[DFT (PBE)] TaC/HfO2 (2.5 nm)/SiO2 (0.5 nm) gate stack with 3 C in the oxygen plane and 2 N in the second plane: work of separation = 7.83 J/m²
[band alignment (HSE06, as a correction to r²SCAN+rVV10)] HgTi(AsO4)2 [C2/m], (10-1) slab: limiting barrier from silicon by HSE06 = -1.13 eV, barrier for electrons from silicon by HSE06 = -1.13 eV, barrier for holes from silicon by HSE06 = 4.05 eV